First-principles data

We ran PET-OMat-S (machine-learned potential) on Sc2Cu3Ga in R-3m and found that its formation energy is -0.35 eV/atom.

We ran PET-OMAD-S (machine-learned potential) on In2Ga3P2As3 in R3m and found that its formation energy is -0.25 eV/atom.

We ran PET-OMAD-S (machine-learned potential) on intermetallic ZnInSn in P4/nmm and found that its formation energy is 0.11 eV/atom.

We ran DFT (LDA) on intermetallic SrZn3 in R-3m (remark: doubtful: it includes the strain energy of another functional's geometry) and found that its formation energy is -0.19 eV/atom.

We ran DFT-PBEsol on K2Pb2S3 in C2/m and found that its formation energy is -0.78 eV/atom.

When molybdenum chromium boride (MoCrB2) in Amm2 is calculated with OFR2, the formation energy is -0.46 eV/atom.

We ran DFT-PBEsol on GaAlNP in Pmc21 and found that its formation energy is -0.61 eV/atom.

We ran DFT-PBEsol on ordered LiTa0.5Nb0.5O3 in Imm2 and found that its formation energy is -2.60 eV/atom.

We ran MS0 on HfNb2Al in P4/mmm and found that its formation energy is -0.11 eV/atom.

When tin titanium platinum selenide (SnTiPtSe6) in R3 is calculated with rev-vdW-DF2, the formation energy is -0.55 eV/atom.

We ran DFT (r2SCAN) on ordered CuIn0.5Al0.5Se2 in I-42m and found that its formation energy is -0.65 eV/atom.

We ran r2SCAN+D3(BJ) on BiSbSe2Te in Cm and found that its formation energy is -0.31 eV/atom.

When barium strontium tungsten oxide (Ba2SrWO6) in C2/m is calculated with AM05, the formation energy is -2.70 eV/atom.

When nickel gallium selenide (NiGa2Se4) in I-42m is calculated with hybrid DFT (HSE06), the formation energy is -0.65 eV/atom.

When tantalum tungsten molybdenum phosphide (TaWMoP3) in Cm is calculated with MS-PBEl (remark: doubtful: it includes the strain energy of another functional's geometry), the formation energy is -0.58 eV/atom.

When lanthanum gallium selenide (LaGaSe2) in P2_1/m is calculated with DFT (LDA) (remark: doubtful: it includes the strain energy of another functional's geometry), the formation energy is -1.38 eV/atom.